DFT results

Formula & Space group & Case & Method & Result \\
\hline
Ag1 S6 Ti3 & P3̄1c, no. 163 & phosphorus incorporated on the sulfur sublattice (P_S), 1 out of 24 & DFT (PBEsol) & substitution energy 1.50 eV \\
Ba2 In1 Pt2(1 0 0) surface & C2/c, no. 15 & t_film = 10.1 Å & r2SCAN meta-GGA & γ_surf 0.60 J/m^2 \\
Ag2 Ti3 & I4/mmm, no. 139 & lead incorporated on the silver sublattice (Pb_Ag), 1 out of 18 & DFT-LDA & D(E) averaged from about 0.4 eV below to about 0.4 eV above EF 1.117 states/eV per atom \\
Ba1 Bi1 Cl5 I1 Li1 & P1, no. 1 & - & DFT (PBEsol) & transverse sound velocity vt of the polycrystalline aggregate 1.426 km/s; Debye temperature ΘD from the average sound velocity 152.4 K \\